Compound & Symmetry & Case & Method & Result \\
\hline
wurtzite boron nitride & - & - & r2SCAN+rVV10, without spin-orbit coupling, at 300 K & conduction-band density of states effective mass 0.66 m_e; DOS effective mass m$_{d}$* for holes 1.49 m_e \\
Sc$_{2}$V$_{2}$C$_{3}$ & C2/m, #12 & - & r²SCAN & bulk modulus B$_{0}$ 171 GPa \\
Nb2MoO8 & Cm & - & r²SCAN & formation energy per atom -2.58 eV/atom \\
ZnBe4Se5 & P21 & - & G₀W₀@r2SCAN & theoretical minimum direct gap minus fundamental gap from G0W0, excluding exciton binding 0.31 eV \\
Th2TaVN6 & P21/c & - & r²SCAN & modulus of elasticity in shear 128 GPa; E 328 GPa \\
Mg$_{3}$MoN$_{4}$ & Pmn2$_{1}$, #31 & - & HSE & theoretical minimum direct band gap 4.33 eV; theoretical E$_{g}$^SOC 4.24 eV \\
CuP$_{15}$ & P$\bar{1}$, #2 & (001) slab & r²SCAN & surface energy γ 0.05 J m-2 \\
Li$_{2}$BeGeSe$_{4}$ & I$\bar{4}$, #82 & - & r2SCAN+rVV10 & formation energy per atom -0.92 eV/atom \\
Ta$_{2}$ReZn & Fm$\bar{3}$m, #225 & (110) slab & GGA-PBEsol & WF 4.62 eV \\
Be$_{2}$Si$_{2}$C$_{3}$ & P4$_{2}$/nmc, #137 & (001) slab & r²SCAN & valence band maximum below the vacuum level 3.28 eV \\
WSeS & P-3m1 & - & r2SCAN+rVV10 & formation energy per atom -0.75 eV/atom \\
BaRuO$_{3}$ (barium ruthenium trioxide) & P$\bar{6}$m2, #187 & - & r²SCAN & average surface energy of the equilibrium crystal shape 0.72 J m-2; relative area of the most exposed facet family in the Wulff construction 71 %; Wulff shape flatness 1; elongation of the equilibrium crystal shape 2.34; equilibrium crystal shape (ECS) sphericity Ψ 0.85; ΔE$_{f}$ (5 nm particle) -1.926 eV/atom \\